Computed values

compound, symmetry, method, crystallographic density Dx [g/cc], decomposition energy ΔEd (compound minus competing phases) [meV atom⁻¹], crystal binding energy relative to isolated atoms [eV per atom]
KCaAgSnO₄, P2₁/c, r2SCAN+rVV10, 5.19, 3, 4.60